{"compound": "BaCuZn₂", "space_group": "Cmcm, orthorhombic", "method": "r²SCAN", "shear modulus μ [GPa]": 18.6, "Young's modulus [GPa]": 49.3, "negative ratio of transverse to axial strain": 0.32, "ρ [g cm⁻³]": 6.07, "bulk modulus [GPa]": 45.5, "universal elastic anisotropy index": 1.6}
{"compound": "Ga₄O₈Si", "space_group": "C2/m, monoclinic", "method": "r2SCAN shifted to the HSE06 gap", "static refractive index n(0)": 1.80, "electronic dielectric constant": 3.24, "refractive index n (λ = 589 nm)": 1.82, "optical anisotropy Δn in the long-wavelength limit": 0.044, "optical birefringence at 589 nm": 0.044, "V_d": 54}
{"compound": "Au", "space_group": "Fm3̄m, cubic", "method": "r²SCAN", "ε_2^inter(3 eV)": 7.8, "ε_2^inter(5 eV)": 4.3}
{"compound": "CeNa₂Se₄Sn", "space_group": "P2/m, monoclinic", "method": "HSE", "calculated band-gap energy [eV]": 0.00}